According to DFT (r2SCAN), Ag2ZrSe3 in P1 has a bulk modulus of 46 GPa.

According to r²SCAN+rVV10, ZrTiS4 in P-3m1 has a bulk modulus of 39 GPa.

At the r²SCAN+U level, FeGa2O4 in I41/amd shows a bulk modulus of 191 GPa.

At the DFT (r2SCAN) level, ErSi2 in I41/amd shows a bulk modulus of 96 GPa.